Calculated properties

| compound | symmetry | system | functional | remark | result |
|---|---|---|---|---|---|
| SnTiSrBaO6 | F-43m | -4.5% (001) biaxial strain | LDA | - | E(ε) − E(0) 69.99 meV atom⁻¹; half-trace of the in-plane stress tensor (compression negative) -21.84 GPa |
| B3N2P | Cm | +1.2% uniaxial deformation along [010] | GFN1-xTB (tight binding) | doubtful | CBM effective mass 1.98 m_0 |
| Li2ScTa | Pmm2 | -0.75% uniaxial strain along [100] | LDA | - | cell volume per atom 17.7 Å3/atom |
| Mn2Cd4Se3Te3 | Pm | - | GGA-PBE | - | ΔHf -0.43 eV atom⁻¹ |